Simulation summary

Task: estimate the r²SCAN+rVV10 result for a slab model of the tetragonal Hf0.5Zr0.5O2 (001) surface (P42/nmc, free-standing, 6 cation layers) (indexed on a 3.6 × 3.6 × 5.2 Å cell, Hf and Zr in alternate planes, at +3% biaxial strain, bare, held to its symmetry) (remark: not checked against measurements; keeps its phase only while its symmetry is held).
Answer: avg. bond length of surface O (CN = 2) 2.05 Å, average q_Bader of surface O bound to 2 cations -1.27 e, avg. bond length of surface O (CN = 3) 2.16 Å and average q_Bader of surface O bound to 3 cations -1.34 e